First-principles data

alpha-alumina (R-3c), Y_Al–C_Al pair, charge 0, spin 1/2, about C1 symmetry, nucleus: Al with 6 O at 1.78 to 2.18 Å, 3.16 Å from the atom with the most spin, mean of 2 alike by HSE06 (remark: the isotropic part lacks core polarization) -> smallest-magnitude principal value of the ²⁷Al hyperfine tensor 13.3 MHz, aluminum-27 A-tensor principal value ranked second by magnitude 13.5 MHz, principal ²⁷Al hyperfine coupling of largest magnitude 17.5 MHz
w-aluminum nitride, substitutional vanadium on the Al site, charge -1, spin 3/2, about C1 symmetry, nucleus: Al with 4 N at 1.84 to 1.90 Å, 3.13 Å from the atom with the most spin by HSE06 (remark: the isotropic part lacks core polarization) -> smallest-magnitude principal value of the ²⁷Al hyperfine tensor 6.09 MHz, aluminum-27 A-tensor principal value ranked second by magnitude 6.22 MHz, principal ²⁷Al hyperfine coupling of largest magnitude 8.19 MHz